When HCOO adsorbed on the Ru(0001) surface precovered with 5.9 × 10^14 CO/cm² (1.02 nm² cell) is calculated with rev-vdW-DF2, the net QTAIM charge on the adsorbate is -0.54 e, the adsorption-induced work function change is -0.23 eV and the ω<sub>max</sub> of the adsorbate (harmonic) is 2978 cm^-1.

When TiCp2 adsorbed on Si/Ti-terminated C54-TiSi2(131) (axes a < b < c) is calculated with rev-vdW-DF2 (remark: an adsorbate's ring lies on the surface, and has nearly left its metal), the net QTAIM charge on the adsorbate is 0.04 e, the adsorbate-induced work function change, one adsorbate per 1.84 nm² is -0.52 eV and the ω<sub>max</sub> of the adsorbate (harmonic) is 3142 cm^-1.

When CH<sub>3</sub>CH<sub>2</sub>CHC on Al/Cu-terminated η2-CuAl(001) (axis setting b < c < a) is calculated with rev-vdW-DF2, the net QTAIM charge on the adsorbate is -1.48 e, the adsorbate-induced work function change, one adsorbate per 1.23 nm² is -0.30 eV and the ω<sub>max</sub> of the adsorbate (harmonic) is 3013 cm^-1.

We ran rev-vdW-DF2 on Al(CH<sub>3</sub>)<sub>3</sub> adsorbed on (110)-oriented, Al/Ni-terminated NiAl after prior adsorption of 3.2 PF<sub>3</sub> per nm² (0.94 nm² cell) (remark: it may split as it lands) and found that its net QTAIM charge on the adsorbate is -0.02 e, its adsorption-induced work function change is -0.16 eV and its ω<sub>max</sub> of the adsorbate (harmonic) is 3048 cm^-1.

We ran rev-vdW-DF2 on MoOCl<sub>4</sub> adsorbed on the Mo(321) surface precovered with 7.2 × 10^14 CO/cm² (1.11 nm² cell) (remark: the layer rearranges into a higher form than its reference, and a lower one may exist; it may split as it lands) and found that its net QTAIM charge on the adsorbate is -1.80 e, its adsorption-induced work function change is 0.45 eV and its ω<sub>max</sub> of the adsorbate (harmonic) is 570 cm^-1.

We ran rev-vdW-DF2 on atomic I adsorbed on Co/Si-terminated CoSi(100) precovered with 1.3 iPr-amd per nm² (1.56 nm² cell, iPr-amd: N,N'-diisopropylacetamidinate) and found that its net QTAIM charge on the adsorbate is -0.40 e, its adsorption-induced work function change is 0.17 eV and its ω<sub>max</sub> of the adsorbate (harmonic) is 101 cm^-1.

We ran rev-vdW-DF2 on a SiHI<sub>2</sub> adsorbate on Si-terminated Mo<sub>3</sub>Si(110) bearing 14.8 N atoms nm⁻² (1.35 nm² cell) (remark: the surface itself rearranges; the layer rearranges into a lower form than its reference; the layer has a lower arrangement that the search missed; may include a further rebuilding of the surface) and found that its net QTAIM charge on the adsorbate is -0.06 e, its adsorption-induced work function change is -0.06 eV and its ω<sub>max</sub> of the adsorbate (harmonic) is 2116 cm^-1.

We ran rev-vdW-DF2 on Al(CH<sub>3</sub>)<sub>2</sub> adsorbed on (110)-oriented, Al/Rh-terminated RhAl after prior adsorption of 7.9 CH<sub>3</sub> per nm² (1.01 nm² cell) and found that its net QTAIM charge on the adsorbate is 0.64 e, its adsorption-induced work function change is -0.15 eV and its ω<sub>max</sub> of the adsorbate (harmonic) is 3047 cm^-1.

When EtOH adsorbed on Si(111), with one OH on each top Si atom (coverage 0.87 per nm², intact) is calculated with r2SCAN+rVV10 (remark: an idealized termination), the net atoms-in-molecules (Bader) charge on the adsorbate is 0.03 e and the adsorption-induced change in vacuum level, ΔE<sub>vac</sub> is -0.31 eV.

We ran r2SCAN+rVV10 on atomic N adsorbed on α-cristobalite SiO2(101) with 4.9 NH2 per nm² (coverage 0.61 per nm²) (remark: the surface is metastable, as it has a lower form; at best metastable, as a reacted form is lower in r2SCAN+rVV10) and found that its net atoms-in-molecules (Bader) charge on the adsorbate is -0.51 e, its adsorption-induced change in vacuum level, ΔE<sub>vac</sub> is 0.43 eV and its absolute value of the Hirshfeld magnetic moment on the adsorbate is 0.83 μB.

When SiMe4 adsorbed on GaN(0001), with OH on three in four of the top Ga atoms and H2O on the rest (coverage 0.95 per nm², intact) is calculated with r2SCAN+rVV10 (remark: the slab has an unscreened polarization field; the surface is metastable, as it has a lower form), the net atoms-in-molecules (Bader) charge on the adsorbate is 0.01 e and the adsorption-induced change in vacuum level, ΔE<sub>vac</sub> is -0.03 eV.

When SiH<sub>3</sub>(NiPr<sub>2</sub>) on bare C-type (bixbyite) In<sub>2</sub>O<sub>3</sub>(111) (coverage 0.56 per nm², intact) is calculated with r2SCAN+rVV10 (remark: at best metastable, as a reacted form is lower in r2SCAN+rVV10), the net atoms-in-molecules (Bader) charge on the adsorbate is 0.34 e and the adsorption-induced change in vacuum level, ΔE<sub>vac</sub> is -0.32 eV.